DFT results

Formula  Method  Remark  ASR (area-specific resistance) [fΩ m²]  Electron reflection coefficient R (mean), (0 1 -1) side incidence [%]  Electron reflection coefficient R (mean), (-5 8 -3) side incidence [%]  Landauer conductance per unit cross-sectional area [×10¹⁵ S/m²]
[111] asymmetric tilt GB, 38.2°, (0 1 -1)/(-5 8 -3), in fcc Ir  PBEsol + SOC + Landauer transport  the same calculation in r2SCAN missed its lab check  0.729  58.5  58.1  0.7994